| Compound | Symmetry | Method | Result |
|---|---|---|---|
| Ni2PdTiO6 | R3 | r2SCAN+U shifted to the HSE06 gap | long-wavelength refractive index 2.72; ε_inf 7.42; n(589 nm) 3.13; Δn (long-wavelength limit) 0.010; optical birefringence at 589 nm 0.088; E_onset (direct absorption, α = 1/μm) 2.30 eV |
| monoclinic Pb2YSbO6 | C2/c | r²SCAN | V_zz at the Pb nucleus -15.6 ×10²¹ V/m²; asymmetry parameter of the electric field gradient at Pb 0.22; V_zz at the Y nucleus -2.80 ×10²¹ V/m²; asymmetry parameter of the electric field gradient at Y 0.98; V_zz at the Sb nucleus 3.48 ×10²¹ V/m²; asymmetry parameter of the electric field gradient at Sb 0.27 |
| orthorhombic Fr2PdBi2 | Cmcm | r2SCAN+rVV10 | mean Bader charge on francium atoms 0.69 e; mean Bader charge on palladium atoms -0.51 e; mean Bader charge on bismuth atoms -0.43 e |
| tetragonal Zr2AuGa2 | P4/mbm | r²SCAN | volume 18.4 A^3/atom |
| tetragonal Pd9SnBi2 | P4/mmm | r²SCAN | elastic constant C11 188 GPa; elastic constant C12 124 GPa; elastic constant C13 128 GPa; elastic constant C33 189 GPa; elastic constant C44 44.2 GPa; elastic constant C66 46.0 GPa |
| tetragonal CaIr4B4 | P42/nmc | r²SCAN | mean Bader atomic volume of calcium 11.3 Å³; mean Bader atomic volume of iridium 16.7 Å³; mean Bader atomic volume of boron 7.2 Å³ |
| MgNi2Ga | Fm-3m | r²SCAN | real permittivity ε′ at 633 nm -4.1; Im(ε) at 633 nm 11 |
| C15H11ClO2 | P-1 | r2SCAN+rVV10 | bulk modulus B_0 15 GPa |
| monoclinic Zn2Ge2As3P | C2 | GW (G0W0 from r2SCAN) | computed smallest direct band-gap energy E_g,dir 1.37 eV; Z(VBM) 0.77; quasiparticle renormalization factor Z at the CBM 0.78; computed band gap with SOC 1.31 eV; computed min. direct gap (incl. SOC) 1.31 eV |
| V4W5 | C2/m | r²SCAN | ε_2^inter(0.5 eV) 92; ε_2^inter(0.75 eV) 48; ε_2^inter(1 eV) 35; ε_2^inter(1.25 eV) 30; ε_2^inter(1.5 eV) 29; ε_2^inter(2 eV) 25 |
| monoclinic Ca4PdGe | C2/c | r²SCAN | L* value 77; CIELAB a* 0.00; b* (CIELAB color) 5; colour coordinate C* (CIELAB) 5 |
| cubic Tl6CdI2Br6 | Fm-3m | r2SCAN with spin–orbit coupling | split-off energy Δ_so 0.36 eV; valence-band spin splitting Δ_v 0.00 meV; valence-band spin-splitting strength α_v 0.00 eV Å; conduction band spin-splitting energy 0.00 meV; coefficient α of the linear-in-k spin splitting in the conduction band 0.00 eV Å |
| monoclinic EuScSi2O7 | C2 | r2SCAN shifted to the HSE06 gap | E_onset (direct absorption, α = 1/μm) 3.45 eV; computed energy difference ΔE (absorption onset minus band gap) 0.00 eV; E_onset (direct absorption, α = 10/μm) 3.47 eV; direct absorption coefficient at 589 nm 0.00 per μm; theoretical maximum power conversion efficiency of a 0.5 μm thick solar cell from direct absorption 1.4 % |
| tetragonal ScNiRh4Ga2 | P4/mmm | r²SCAN | volume 13.8 A^3/atom |
| monoclinic WMnB | C2/m | r²SCAN | W-5d N(E_F) per eV per W atom 0.31; Mn-3d N(E_F) per eV per Mn atom 0.49; B-2p N(E_F) per eV per B atom 0.050 |
| monoclinic ZrPdAu4 | C2/m | r²SCAN | g(E_F) 0.30 per eV per atom |
| trigonal CsTlTiBr6 | P312 | r2SCAN+rVV10 shifted to the HSE06 gap | computed energy difference ΔE (absorption onset minus band gap) 0.06 eV; E_onset (direct absorption, α = 10/μm) 2.45 eV; direct absorption coefficient at 589 nm 0.00 per μm; theoretical maximum power conversion efficiency of a 0.5 μm thick solar cell from direct absorption 13.3 % |
| monoclinic C14H13PS | P21 | r2SCAN+rVV10 | bulk modulus B_0 10 GPa |
| BaY4In5 | P4/mmm | r²SCAN | ε_2^inter(0.5 eV) 40; ε_2^inter(0.75 eV) 27; ε_2^inter(1 eV) 35; ε_2^inter(1.25 eV) 33; ε_2^inter(1.5 eV) 26; ε_2^inter(2 eV) 23 |
| trigonal Cs3NaAg2H6 | P-3m1 | r²SCAN | shortest Ag–H bond length 1.79 Å; shortest Na–H bond length 2.52 Å; shortest Cs–H bond length 3.03 Å |
| monoclinic Rb2Hg2Te2Se | C2/m | r2SCAN+rVV10 shifted to the HSE06 gap | long-wavelength refractive index 2.75; ε_inf 7.55; n(589 nm) 3.06; Δn (long-wavelength limit) 0.481; optical birefringence at 589 nm 0.624; E_onset (direct absorption, α = 1/μm) 1.37 eV |
| tetragonal La2Rh5InSi2 | P4/mbm | r²SCAN | shortest Rh–Si bond length 2.41 Å; shortest La–Si bond length 2.89 Å; shortest Rh–In bond length 2.95 Å |
| monoclinic FeP2O6 | C2/c | HSE | largest sphere-integrated Fe moment magnitude 3.48 μ_B |
| monoclinic CoNiPd3 | P21/m | r²SCAN | V_zz at the Co nucleus 5.85 ×10²¹ V/m²; asymmetry parameter of the electric field gradient at Co 0.09; absolute value of the nuclear quadrupole coupling constant of cobalt 59.4 MHz; highest NQR transition frequency for Co 12.7 MHz; V_zz at the Ni nucleus -1.74 ×10²¹ V/m²; asymmetry parameter of the electric field gradient at Ni 0.95 |